Simulation summary

interstitial P at the Σ7 (321)[-111] symmetric tilt grain boundary in bcc W, one P atom per 0.38 nm² of boundary, pulled along its normal at 0 K with the lateral lattice held, 60-site bicrystal 5.5 Å across at its narrowest with boundaries 13 Å apart, strain counted from the clean bicrystal's length, tension positive / r2SCAN meta-GGA / normal stress (at 14.25% strain) 30.1 GPa
Sb substituting for Cu at the Σ5 (210)[001] symmetric tilt grain boundary in fcc Cu, one Sb atom per 0.14 nm² of boundary, pulled along its normal at 0 K with the lateral lattice held, 30-site bicrystal 3.6 Å across at its narrowest with boundaries 12 Å apart, strain counted from the clean bicrystal's length, tension positive / r2SCAN meta-GGA (remark: not fully relaxed) / normal stress (at 19.5% strain) 8.3 GPa / normal stress (at 21% strain) 9.5 GPa
Pb_Al substitutional defect at the Σ5(210)[001] STGB in fcc Al, one Pb atom per 0.18 nm² of boundary, pulled along its normal at 0 K with the lateral lattice held, 32-site bicrystal 4.0 Å across at its narrowest with boundaries 15 Å apart, strain counted from the clean bicrystal's length, tension positive / r2SCAN meta-GGA / normal stress (at 0% strain) -6.6 GPa / normal stress (at 3% strain) -2.6 GPa / normal stress (at 6% strain) 0.6 GPa / normal stress (at 9% strain) 2.7 GPa / normal stress (at 12% strain) 3.4 GPa / normal stress (at 15% strain) 4.5 GPa
interstitial B at the Σ5 (310)[001] symmetric tilt grain boundary in bcc Mo, one B atom per 0.31 nm² of boundary, pulled along its normal at 0 K with the lateral lattice held, 52-site bicrystal 5.2 Å across at its narrowest with boundaries 13 Å apart, strain counted from the clean bicrystal's length, tension positive / GGA-PBEsol / normal stress (at 15.75% strain) 33.5 GPa
Σ11 (113)[1-10] symmetric tilt grain boundary in fcc Ir, pulled along its normal at 0 K with the lateral lattice held, 22-site bicrystal 2.7 Å across at its narrowest with boundaries 13 Å apart, 450 eV cutoff, strain counted from the clean bicrystal's length, tension positive / RPBE / normal stress (at 0% strain) 0.4 GPa / normal stress (at 3% strain) 15.5 GPa / normal stress (at 6% strain) 26.6 GPa / normal stress (at 9% strain) 33.6 GPa
Σ5 (310)[001] symmetric tilt grain boundary in fcc Ag, pulled along its normal at 0 K with the lateral lattice held, 40-site bicrystal 4.1 Å across at its narrowest with boundaries 13 Å apart, 450 eV cutoff, strain counted from the clean bicrystal's length, tension positive / RPBE (remark: not fully relaxed) / normal stress (at 13.5% strain) 4.1 GPa / normal stress (at 15% strain) 4.1 GPa
perfect crystal of C11b WSi2, pulled normal to (101) at 0 K with the lateral lattice held and no shear, in its smallest cell, which allows no slip, tension positive / RPBE / normal stress (at 30% strain) 30.6 GPa
Σ7 (321)[-111] symmetric tilt grain boundary in fcc Au, pulled along its normal at 0 K with the lateral lattice held, 44-site bicrystal 5.1 Å across at its narrowest with boundaries 12 Å apart, 450 eV cutoff, strain counted from the clean bicrystal's length, tension positive / GGA-PBEsol / normal stress (at 0% strain) 0.0 GPa / normal stress (at 3% strain) 5.0 GPa / normal stress (at 6% strain) 8.6 GPa / normal stress (at 9% strain) 11.0 GPa / normal stress (at 12% strain) 12.2 GPa / normal stress (at 15% strain) 12.6 GPa
(10-12)[1-210] symmetric tilt grain boundary in hcp Ru, pulled along its normal at 0 K with the lateral lattice held, 32-site bicrystal 2.7 Å across at its narrowest with boundaries 13 Å apart, 450 eV cutoff, strain counted from the clean bicrystal's length, tension positive / GGA-PBEsol / normal stress (at 15.75% strain) 40.6 GPa
Σ9 (221)[1-10] symmetric tilt grain boundary in CsCl-type NiAl, pulled along its normal at 0 K with the lateral lattice held, 56-site bicrystal 4.0 Å across at its narrowest with boundaries 14 Å apart, 450 eV cutoff, strain counted from the clean bicrystal's length, tension positive / r2SCAN meta-GGA (remark: a lower structure of the boundary may exist) / normal stress (at 0% strain) 0.0 GPa / normal stress (at 3% strain) 6.9 GPa / normal stress (at 6% strain) 12.3 GPa / normal stress (at 9% strain) 16.6 GPa / normal stress (at 12% strain) 19.6 GPa / normal stress (at 15% strain) 21.3 GPa
the Σ3 (111)[1-10] symmetric tilt grain boundary in fcc Rh, pulled along its normal at 0 K with the lateral lattice held, 12-site bicrystal 2.7 Å across at its narrowest with boundaries 13 Å apart, 450 eV cutoff, strain counted from the clean bicrystal's length, tension positive / GGA-PBEsol / normal stress (at 0% strain) 0.2 GPa / normal stress (at 3% strain) 15.0 GPa / normal stress (at 6% strain) 25.9 GPa / normal stress (at 9% strain) 33.6 GPa / normal stress (at 12% strain) 38.8 GPa / normal stress (at 15% strain) 42.0 GPa